{"formula": "monoclinic Li2ZrO3", "sg": "C2/c", "xc": "r2SCAN+SOC", "valence spin splitting [meV]": 0.00, "valence spin splitting coefficient α [eV Å]": 0.00, "conduction spin splitting [meV]": 0.00, "conduction spin splitting coefficient α [eV Å]": 0.00}
{"formula": "SrLa2SnO6", "sg": "R-3", "xc": "r2SCAN+SOC", "valence spin splitting [meV]": 0.00, "valence spin splitting coefficient α [eV Å]": 0.00, "conduction spin splitting [meV]": 0.00, "conduction spin splitting coefficient α [eV Å]": 0.00}
{"formula": "PbSn(PO4)2", "sg": "P21/c", "xc": "r2SCAN+SOC", "valence spin splitting [meV]": 0.00, "valence spin splitting coefficient α [eV Å]": 0.00, "conduction spin splitting [meV]": 0.00, "conduction spin splitting coefficient α [eV Å]": 0.00}
{"formula": "triclinic C7H11O15S2Sc3", "sg": "P-1", "xc": "r2SCAN+SOC", "valence spin splitting [meV]": 0.00, "valence spin splitting coefficient α [eV Å]": 0.00, "conduction spin splitting [meV]": 0.00, "conduction spin splitting coefficient α [eV Å]": 0.00}